AB-type thermal ALD of Rh on the Rh(100) substrate with Rh(acac)(cod) (A) and CH3OH (B), doses: 10 Pa for 2 s then 100 Pa for 10 s, with 5 s purges, acac: acetylacetonate, cod: 1,5-cyclooctadiene by a mean-field microkinetic model on RPBE//rev-vdW-DF2 (worse than guessing on published processes) (remark: this model missed its lab check; the model has no sink for the precursor's carbon, so any that stays limits growth; no growth of Rh; that may be false, as this functional puts deposition too far uphill) => net Rh growth per cycle (100 °C) 0.00 atoms/nm², net Rh growth per cycle (200 °C) 0.00 atoms/nm², net Rh growth per cycle (300 °C) 0.00 atoms/nm², net Rh growth per cycle (400 °C) 0.00 atoms/nm²